When In₂LaN₃ (P-3m1) (P3m1 atomic arrangement with 33% mixed pairs) is calculated with r²SCAN+SOC, the E − E(P-3m1 order, 33% unlike pairs) is 2.525 meV/atom.